Calculated properties

## the fourth transition state in the aqueous cleavage of the Si-O bond of Si(OH)F2-OSiH3 (a cluster model of SiO2) by HO2⁻ (keeping its O-O bond), 3 further explicit waters, etchant at 1 mol/L, associative path; at this point: Si-O breaks
B3LYP-D4/C-PCM results
r(Si–O_leaving): 2.258 Å
magnitude of the imaginary vibrational frequency: 91 cm^-1